Simulation summary

formula & symmetry & functional & remark & total magnetic moment per atom [Bohr magnetons per atom] \\
\hline
Cu3Li3Ru & P-3 & r2SCAN & the magnetic order is undecided & 0.00 \\
Mo4PtB4 & P2221 & PBE & - & 0.00 \\
scheelite-type BaWO4 & I41/a & PBE & - & 0.00 \\
BBeNi4 & P4/mcc & r2SCAN & - & 0.00 \\
As2CdSr2 & Cmc21 & HSE06 & - & 0.00 \\
CoFe11Pt4 & P-4m2 & r2SCAN & - & 2.27 \\
CsCr2F6 & Imma & r²SCAN+rVV10 & - & 0.78 \\
CoF4Fe2O2 & P42/mnm & r²SCAN+U & - & 0.00 \\
HLaRuSi & P4/nmm & r2SCAN & - & 0.00 \\
SiTaTe & P4/nmm & r²SCAN+rVV10 & - & 0.00 \\
B2Bi2O3Te3 & R32 & r²SCAN+rVV10 & - & 0.00 \\
IRhSe & P3m1 & rev-vdW-DF2 & - & 0.00 \\